DFT results

PET-OMat-S (machine-learned potential) run on LaSi in #63, on the lattice of YbSi (remark: without LO-TO splitting) finished: top optical phonon = 432 cm-1
DFT-LDA run on perovskite-type ErRh3C finished: net moment = 0.57 μB/atom